First-principles data

rock salt InN (Fm-3m, No. 225) / PW91 / max. Γ phonon freq. (computed cell) 458.7 cm-1
cubic AlAs / r²SCAN / max. Γ phonon freq. (computed cell) 393.9 cm-1
BaSrZrPbO6 (F-43m, No. 216) / PBEsol / max. Γ phonon freq. (computed cell) 767.6 cm-1
AlGa3Sb4 (P-43m) / revPBE (remark: doubtful) / max. Γ phonon freq. (computed cell) 292.8 cm-1